Simulation summary

With PBEsol+DMFT, we obtain for rhombohedral Au3NbSe3Te (R3m, no. 160) a highest long-lived on-site d-electron moment in the paramagnetic (PM) phase of 0.027 μB and a largest equal-time local magnetic moment of any d shell of 1.704 μB.

Calculations on cubic NbMnRuIr (F-43m, no. 216) with PBEsol+DMFT yield a highest long-lived on-site d-electron moment in the paramagnetic (PM) phase of 3.902 μB and a largest equal-time local magnetic moment of any d shell of 4.010 μB.

With PBEsol+DMFT, we obtain for Ni3CuN (Pm-3m) a highest long-lived on-site d-electron moment in the paramagnetic (PM) phase of 0.197 μB, a largest equal-time local magnetic moment of any d shell of 1.053 μB and a mass enhancement factor of 1.600.

With PBEsol+DMFT, we obtain for trigonal TiWAu (P-3m1, no. 164) a highest long-lived on-site d-electron moment in the paramagnetic (PM) phase of 0.235 μB, a largest equal-time local magnetic moment of any d shell of 1.628 μB and a mass enhancement factor of 1.156.

Calculations on TaFePtPd (I-4m2) (+1% biaxial strain in the (001) plane) with PBEsol+DMFT yield a highest long-lived on-site d-electron moment in the paramagnetic (PM) phase of 1.907 μB, a largest equal-time local magnetic moment of any d shell of 2.368 μB and a mass enhancement factor of 3.552.

With PBEsol+DMFT, we obtain for tetragonal FeCu2Zn4 (I4/mmm, no. 139) a highest long-lived on-site d-electron moment in the paramagnetic (PM) phase of 1.637 μB, a largest equal-time local magnetic moment of any d shell of 2.088 μB and a mass enhancement factor of 3.679.

Calculations on orthorhombic PdPtTe2 (Pmmm, no. 47) with PBEsol+DMFT yield a highest long-lived on-site d-electron moment in the paramagnetic (PM) phase of 0.017 μB, a largest equal-time local magnetic moment of any d shell of 0.701 μB and a mass enhancement factor of 1.010.

With PBEsol+DMFT, we obtain for NiAs-type NiS a highest long-lived on-site d-electron moment in the paramagnetic (PM) phase of 0.183 μB, a largest equal-time local magnetic moment of any d shell of 1.086 μB and a mass enhancement factor of 1.466.